Simulation summary

Within DFT-r2SCAN, ScGe3 in Cmcm is found to have a calculated energy band gap of 0.00 eV. AgVF6 in R-3m was studied in DFT-HSE06, where its calculated energy band gap equals 3.00 eV. K4(CO3)2·3H2O in C2/c was studied in DFT-HSE06, where its calculated energy band gap equals 6.17 eV. CuMg14CoO16 in Pmmm was studied in r²SCAN+U, where its calculated energy band gap equals 0.50 eV. MgCd3O4 in Cmmm was studied in DFT-HSE06, where its calculated energy band gap equals 1.33 eV. NaLa2PaN4 in Fmm2 was studied in DFT-HSE06, where its calculated energy band gap equals 1.10 eV. Within DFT-HSE06, Sr2CrTaO6 in I4/m is found to have a calculated energy band gap of 3.94 eV. Within DFT-HSE06, Rb3CaPu2S6 in C2/m is found to have a calculated energy band gap of 0.30 eV. Within DFT-HSE06, CrVAsO6 in P42nm is found to have a calculated energy band gap of 2.55 eV. Within DFT-HSE06, K5UO5 in C2/m is found to have a calculated energy band gap of 2.35 eV. Within DFT-HSE06, Rb2AcScS4 in P2/m is found to have a calculated energy band gap of 3.02 eV. Within DFT-HSE06, Nd2(C2O4)(HPO3)2·4H2O in P-1 (remark: 4f levels left out) is found to have a calculated energy band gap of 5.62 eV. Within DFT-HSE06, Ba3Bi2PuO9 in P-3m1 is found to have a calculated energy band gap of 0.86 eV. Within DFT-r2SCAN, V2Ni in P42/mnm is found to have a calculated energy band gap of 0.00 eV. RbAgNpTe3 in Cmcm was studied in DFT-HSE06, where its calculated energy band gap equals 1.29 eV. TmAgPb in P-62m was studied in DFT-HSE06 (remark: 4f levels left out), where its calculated energy band gap equals 0.00 eV. EuP6N12H4 in Fmm2 was studied in DFT-HSE06, where its calculated energy band gap equals 2.99 eV. Fr2LiGaF6 in P-3m1 was studied in DFT-r2SCAN, where its calculated energy band gap equals 6.99 eV. La6Ag2ON in P21/c was studied in r²SCAN+rVV10, where its calculated energy band gap equals 0.00 eV. YMgZn4 in P6/mmm was studied in DFT-r2SCAN, where its calculated energy band gap equals 0.00 eV. (NH4)2NbOF5 in C2/c was studied in DFT-HSE06, where its calculated energy band gap equals 6.36 eV. Within DFT-HSE06, Mg3BeAl8O16 in P63mc is found to have a calculated energy band gap of 7.27 eV. Within DFT-HSE06, CsPmGeBr6 in P312 (remark: 4f levels left out) is found to have a calculated energy band gap of 4.26 eV. Within DFT-r2SCAN, Ca2FeZnN in P4/mmm is found to have a calculated energy band gap of 0.00 eV.